Calculated properties

formula, symmetry, system, theory, remark, result
Sr2Ag4BiSb3, P-4m2, "germanium-for-antimony substitution (GeSb) (4-fold site), 1 out of 12", DFT-HSE06, doubtful, substitutional energy 0.4 eV
SnTeS4, -, "neutral tellurium vacancy defect (VTe) in a sheet, 36-atom supercell", DFT (LDA), -, conduction band minimum below the vacuum level 6.3 eV